DFT results

Formula; Symmetry; System; Method; Remark; Specific surface energy [J/m^2]
MgAl4; #2; (010) surface plane, 4.7 Å film; LDA; doubtful: it includes the strain energy of another functional's geometry; 1.13